crystal, space group, case, functional, work function [eV]
WTiC2, P-6m2, "(11-20)-oriented surface, t_film = 3.6 Å", r2SCAN, 4.18
ordered Zr0.5Ti0.5PtSi, Pmn21, "(100)-oriented surface, t_film = 5.8 Å", PBE, 4.43